| Compound | Space group | Case | Theory | Result |
|---|---|---|---|---|
| Ni2GeO4 | Fd-3m | external pressure of 16 GPa | hybrid DFT (HSE06) | cell volume per atom 9.3 A^3/atom |
| CuGaGe2O6 | R3 | - | SevenNet-l3i5 (machine-learned potential) | cell volume per atom 10.2 A^3/atom |
| Te4Sb3AsCl4 | Cm | (001) plane strained biaxially by -3% | DD-RSH-CAM | theoretical minimum direct band gap 1.381 eV |
| AgInSnTeSe3 | P1 | - | hybrid DFT (HSE06) | maximum phonon frequency at Γ (simulation cell) 230.7 cm-1; excess enthalpy over a mechanical mixture of I-4 AgInSnTe4 and I-4 AgInSnSe4 4.361 meV per atom |